orthorhombic Y-Ir compound Y3Ir(100) slab [Pnma], d_slab = 7.2 Å by DFT (r2SCAN) => surface energy σ 1.28 J/m2